Simulation summary

With HISS, we obtain for Al<sub>2</sub>SiO<sub>5</sub>/GaN(0001) interface with a nearby oxygen vacancy (0.8 Å into the amorphous Al2SiO5 from interface 1, the Ga face, (0001), of GaN against Al2SiO5, total charge +1, reaction: H in the O vacancy → the vacancy + H on a nearby anion) (remark: one path at one site in one model; not checked against measurements) a forward activation energy of 2.96 eV. With r²SCAN+rVV10, we obtain for a dangling bond on an As atom bonded to two Ga and one Al, close to the interface of As-terminated GaAs(001) with Al<sub>2</sub>O<sub>3</sub> (1.0 Å into the GaAs from interface 2, the lower As-terminated (001) face of GaAs against Al2O3, total charge 0, reaction: As• + H2O → As-OH + H) (remark: one path at one site in one model; the released atom ends up bonded, not free; an end point may not be fully relaxed; more than one step, with one saddle converged; the path dips below its start; the reactants have a lower arrangement; not checked against measurements) a forward activation energy of 1.08 eV. With HSE06 hybrid DFT, we obtain for a Si dangling bond (backed by three Si, a centre of the Pb family) near the interface of SiO2 on Si(110) (0.9 Å into the Si from interface 1, total charge 0, reaction: Si• + HF → Si-F + H) (remark: one path at one site in one model; the released atom ends up bonded, not free; not checked against measurements) a forward activation energy of 1.06 eV, a backward barrier of 1.19 eV and a reaction energy, ΔE of -0.13 eV. Calculations on near-interface N vacancy in Si<sub>3</sub>N<sub>4</sub>/Si(001) (0.3 Å into the amorphous Si3N4 from interface 1, total charge +1, reaction: among the atoms of the N vacancy + H2, a step that breaks H-H and forms Si-H, Si-N and Si-H) with HISS (remark: one path at one site in one model; a more direct path may be much lower; not checked against measurements) yield a forward activation energy of 0.05 eV and a backward barrier of 2.59 eV. With HSE06 hybrid DFT, we obtain for threefold-coordinated Si atom bonded to two Si and one O, close to the interface of HfO<sub>2</sub>/SiO<sub>2</sub> on Si(001) (0.6 Å into the Si from interface 1, the upper (001) face of Si against SiO2, total charge 0, reaction: Si• + HF → Si-F + H) (remark: one path at one site in one model; the molecule starts bonded to another atom; the released atom ends up bonded, not free; not checked against measurements) a forward activation energy of 1.83 eV and a reaction energy, ΔE of 0.15 eV. With HSE06 hybrid DFT, we obtain for a regular Ga-O bond near the interface of amorphous SiO2 on β-Ga2O3(010) (1.5 Å into the β-Ga2O3 from interface 1, total charge 0, reaction: Ga-O + H2 → Ga-H + H-O) (remark: one path at one site in one model; not checked against measurements) a forward activation energy of 1.23 eV, a backward barrier of 0.71 eV and a reaction energy, ΔE of 0.52 eV. With HSE06 hybrid DFT, we obtain for intact Al–O bond near the amorphous Al<sub>2</sub>O<sub>3</sub>/amorphous InGaZnO<sub>4</sub> interface (0.8 Å into the amorphous Al2O3 from interface 2, total charge 0, reaction: Al-O + H2 → Al-H + H-O) (remark: one path at one site in one model; not checked against measurements) a forward activation energy of 0.57 eV. With r²SCAN+rVV10, we obtain for a Si dangling bond (backed by three O) near the interface of SiO2 on the polar faces of 4H-SiC (4.6 Å into the amorphous SiO2 from interface 1, the Si face, (0001), of 4H-SiC against SiO2, total charge 0, reaction: Si-H + NH3 → Si-NH2 + H2) (remark: one path at one site in one model; an end point may not be fully relaxed; the path dips below its start; not checked against measurements) a forward activation energy of 1.85 eV and a reaction energy, ΔE of -0.50 eV. Calculations on an N dangling bond (backed by three Ga) near the interface of Si3N4 on the polar faces of GaN (1.0 Å into the GaN from interface 2, the N face, (000-1), of GaN against Si3N4, total charge 0, reaction: among the atoms of N• + H2, a step that breaks N-Si and forms N-H and Si-N) with LC-ωPBE (remark: one path at one site in one model; a more direct path may be much lower; the dangling bond's spin starts on another atom; not checked against measurements) yield a forward activation energy of 1.08 eV. Calculations on a regular Al-O bond near the interface of amorphous Al2O3 on amorphous SiO2 (0.6 Å into the amorphous Al2O3 from interface 1, total charge 0, reaction: Al-O + H2O → Al-OH + H-O) with HSE06 hybrid DFT (remark: one path at one site in one model; the bonds that change differ from those named; an end point may not be fully relaxed; more than one step, with one saddle converged; not checked against measurements) yield a forward activation energy of 1.19 eV. With RPBE, we obtain for a 2Ga+1Al-backed N dangling-bond trap near Si<sub>3</sub>N<sub>4</sub> on polar-face Al<sub>0.25</sub>Ga<sub>0.75</sub>N (0.8 Å into the Al0.25Ga0.75N from interface 2, the N face, (000-1), of Al0.25Ga0.75N against Si3N4, total charge 0, reaction: N• + H2 → N-H + H) (remark: one path at one site in one model; the released atom ends up bonded, not free; more than one step, with one saddle converged; not checked against measurements) a forward activation energy of 0.30 eV and a backward barrier of 0.91 eV. Calculations on an O vacancy near the interface of SiO2 on relaxed Si0.25Ge0.75(001) (0.1 Å into the Si0.25Ge0.75 from interface 1, total charge 0, reaction: Si-Si + H2O → Si-OH + H-Si) with RPBE (remark: one path at one site in one model; not checked against measurements) yield a forward activation energy of 1.96 eV, a backward barrier of 1.52 eV and a reaction energy, ΔE of 0.44 eV. Calculations on a regular B-N bond near the interface of h-BN on monolayer WSe2 (1.9 Å into the h-BN from interface 1, total charge 0, reaction: among the atoms of B-N + H2, a step that breaks H-H and forms B-H and N-H) with r²SCAN+rVV10 (remark: one path at one site in one model; a more direct path may be much lower; may include a change elsewhere in the stack; not checked against measurements) yield a forward activation energy of 1.83 eV and a backward barrier of 0.49 eV. Calculations on a normal Al-O bond near the interface of amorphous Al<sub>2</sub>O<sub>3</sub> on bixbyite In<sub>2</sub>O<sub>3</sub>(001) (0.4 Å into the amorphous Al2O3 from interface 1, total charge 0, reaction: Al-O + H2 → Al-H + H-O) with r²SCAN+rVV10 (remark: one path at one site in one model; the bonds that change differ from those named; not checked against measurements) yield a forward activation energy of 1.23 eV, a backward barrier of 0.13 eV and a reaction energy, ΔE of 1.09 eV. Calculations on a-HfO<sub>2</sub>/a-In<sub>2</sub>O<sub>3</sub> interface with a nearby oxygen vacancy (1.3 Å into the amorphous In2O3 from interface 1, total charge +1, reaction: H in the O vacancy → the vacancy + H on a nearby anion) with r2SCAN meta-GGA (remark: one path at one site in one model; not checked against measurements) yield a forward activation energy of 1.41 eV. With HSE06 hybrid DFT, we obtain for a regular O atom near the interface of amorphous HfO2 on amorphous InGaZn4O7 (3.7 Å into the amorphous HfO2 from interface 1, total charge +1, reaction: O-H → H on another O, sought towards the channel's middle) (remark: one path at one site in one model; may include a change elsewhere in the stack; not checked against measurements) a forward activation energy of 0.66 eV, a backward barrier of 0.23 eV and a reaction energy, ΔE of 0.43 eV. With r²SCAN+rVV10, we obtain for intact Al–O bond near the amorphous Al<sub>2</sub>O<sub>3</sub>/amorphous InGa<sub>3</sub>Zn<sub>2</sub>O<sub>8</sub> interface (0.1 Å into the amorphous InGa3Zn2O8 from interface 1, total charge 0, reaction: among the atoms of Al-O + H2, a step that breaks In-O and H-H and forms In-H, Zn-O and O-H) (remark: one path at one site in one model; a more direct path may be much lower; not checked against measurements) a forward activation energy of 0.95 eV and a backward barrier of 0.03 eV. With RPBE, we obtain for a pristine Si–O bond near the a-SiO<sub>2</sub>/a-InGaZnO<sub>4</sub> interface (structural model 2) (2.1 Å into the amorphous SiO2 from interface 1, total charge 0, reaction: Si-O + H2O → Si-OH + H-O) (remark: one path at one site in one model; may include a change elsewhere in the stack; not checked against measurements) a forward activation energy of 1.47 eV, a backward barrier of 1.02 eV and a reaction energy, ΔE of 0.44 eV. Calculations on a Si dangling bond backed by two Si and one Ge near the SiO<sub>2</sub>/Si<sub>0.75</sub>Ge<sub>0.25</sub>(110) interface, with the Si<sub>0.75</sub>Ge<sub>0.25</sub> strained to Si (0.8 Å into the Si0.75Ge0.25 from interface 2, total charge 0, reaction: Si• + H2 → Si-H + H) with RPBE (remark: one path at one site in one model; the released atom ends up bonded, not free; the same calculation in HSE06 missed its lab check) yield a forward activation energy of 0.87 eV, a backward barrier of 0.26 eV and a reaction energy, ΔE of 0.61 eV. Calculations on intact In–O bond near the amorphous Al<sub>2</sub>O<sub>3</sub>/amorphous In<sub>3</sub>GaZn<sub>2</sub>O<sub>8</sub> interface (3.3 Å into the amorphous In3GaZn2O8 from interface 2, total charge 0, reaction: among the atoms of In-O + HF, a step that breaks Zn-O and O-H and forms Zn-O, Zn-O and O-H) with HISS (remark: one path at one site in one model; a more direct path may be much lower; not checked against measurements) yield a forward activation energy of 1.11 eV and a backward barrier of 1.48 eV. Calculations on an N dangling bond (backed by three Ga) near the interface of HfO<sub>2</sub> on GaN(0001) (1.1 Å into the GaN from interface 2, the N face, (000-1), of GaN against HfO2, total charge 0, reaction: N• + H2 → N-H + H) with HISS (remark: one path at one site in one model; the released atom ends up bonded, not free; may include a change elsewhere in the stack; the start is hardly a minimum; not checked against measurements) yield a forward activation energy of 0.10 eV and a reaction energy, ΔE of -1.45 eV. Calculations on Si dangling bond back-bonded to two Si and one O near the Al<sub>2</sub>O<sub>3</sub>/Si(001) interface (0.6 Å into the Si from interface 2, the lower (001) face of Si against Al2O3, total charge 0, reaction: Si• + H2O → Si-OH + H) with LC-ωPBE (remark: one path at one site in one model; the molecule starts bonded to another atom; a route with other bond changes is lower; the released atom ends up bonded, not free; an end point may not be fully relaxed; not checked against measurements) yield a forward activation energy of 1.83 eV. Calculations on an In dangling bond (backed by two As and two O) near the interface of Al2O3 on In-terminated InAs(001) (1.0 Å into the InAs from interface 1, the upper cation-terminated (001) face of InAs against Al2O3, total charge 0, reaction: In• + H2 → In-H + H) with LC-ωPBE (remark: one path at one site in one model; the released atom ends up bonded, not free; may include a change elsewhere in the stack; a carrier stays in the bands, so the reacting atoms have another charge; not checked against measurements) yield a forward activation energy of 1.54 eV, a backward barrier of 1.38 eV and a reaction energy, ΔE of 0.16 eV. With HSE06 hybrid DFT, we obtain for a Ge dangling bond back-bonded to three Ge atoms near the GeO<sub>2</sub>/Ge(001) interface (model 2) (2.3 Å into the Ge from interface 1, total charge 0, reaction: Ge• + H2 → Ge-H + H) (remark: one path at one site in one model; the released atom ends up bonded, not free; not checked against measurements) a forward activation energy of 1.11 eV. Calculations on a-HfO<sub>2</sub>/a-In<sub>3</sub>GaZn<sub>2</sub>O<sub>8</sub> interface with a nearby oxygen vacancy (2.8 Å into the amorphous In3GaZn2O8 from interface 2, total charge +1, reaction: H in the O vacancy → the vacancy + H on a nearby anion) with HISS (remark: one path at one site in one model; the reactants have a lower arrangement; not checked against measurements) yield a forward activation energy of 1.44 eV. With HSE06 hybrid DFT, we obtain for a-La<sub>2</sub>O<sub>3</sub>/a-SiO<sub>2</sub> interface with a nearby oxygen vacancy (3.1 Å into the amorphous La2O3 from interface 1, total charge +1, reaction: H in the O vacancy → the vacancy + H on a nearby anion) (remark: one path at one site in one model; a lower spin state wasn't relaxed; not checked against measurements) a forward activation energy of 2.78 eV, a backward barrier of 0.19 eV and a reaction energy, ΔE of 2.59 eV. With r2SCAN meta-GGA, we obtain for an unsaturated bond on a Si atom bonded to three other Si atoms, close to the interface of HfO<sub>2</sub> on Si(001) (0.7 Å into the Si from interface 2, the lower (001) face of Si against HfO2, total charge 0, reaction: Si• + H2O → Si-OH + H) (remark: one path at one site in one model; the released atom ends up bonded, not free; an end point may not be fully relaxed; more than one step, with one saddle converged; not checked against measurements) a forward activation energy of 0.36 eV. Calculations on near-interface O vacancy in Si<sub>4</sub>O<sub>5</sub>N<sub>2</sub>/Si(001) (0.3 Å into the amorphous Si4O5N2 from interface 1, total charge 0, reaction: Si-Si + NH3 → Si-NH2 + H-Si) with HISS (remark: one path at one site in one model; an end point may not be fully relaxed; more than one step, with one saddle converged; the path dips below its start; not checked against measurements) yield a forward activation energy of 2.23 eV. Calculations on a near-interfacial V_O center in the Al<sub>2</sub>O<sub>3</sub> (amorphous)/β-Ga<sub>2</sub>O<sub>3</sub>(-201) stack (0.7 Å into the amorphous Al2O3 from interface 2, total charge 0, reaction: the O vacancy + H2 → 2 H on its cations) with HSE06 hybrid DFT (remark: one path at one site in one model; not checked against measurements) yield a forward activation energy of 0.31 eV, a backward barrier of 1.88 eV and a reaction energy, ΔE of -1.58 eV. Calculations on a-Al<sub>2</sub>O<sub>3</sub>/a-InGaZn<sub>4</sub>O<sub>7</sub> interface with a nearby oxygen vacancy (2.6 Å into the amorphous InGaZn4O7 from interface 2, total charge +2, reaction: H in the O vacancy + H on a nearby anion → the vacancy + H2) with HSE06 hybrid DFT (remark: one path at one site in one model; the reactants have a lower arrangement; not checked against measurements) yield a forward activation energy of 0.46 eV and a reaction energy, ΔE of 0.02 eV. With HISS, we obtain for intact Hf–O bond near the amorphous HfO<sub>2</sub>/amorphous SiO<sub>2</sub> interface (2.1 Å into the amorphous HfO2 from interface 1, total charge 0, reaction: among the atoms of Hf-O + H2O, a step that breaks Hf-O, Hf-O, Hf-O and O-H and forms Hf-O, Hf-O, Hf-O, Hf-O, Hf-O and O-H) (remark: one path at one site in one model; a more direct path may be much lower; not checked against measurements) a forward activation energy of 2.56 eV and a backward barrier of 1.02 eV. With HSE06 hybrid DFT, we obtain for a threefold-coordinated Ga atom with one dangling bond and three N neighbours, near the interface between Al<sub>2</sub>O<sub>3</sub> and Al<sub>0.25</sub>Ga<sub>0.75</sub>N(0001) (0.9 Å into the Al0.25Ga0.75N from interface 1, the Ga face, (0001), of Al0.25Ga0.75N against Al2O3, total charge 0, reaction: Ga-H + H′2 → Ga-H′ + HH′) (remark: one path at one site in one model; not checked against measurements) a forward activation energy of 1.13 eV, a backward barrier of 1.47 eV and a reaction energy, ΔE of -0.35 eV.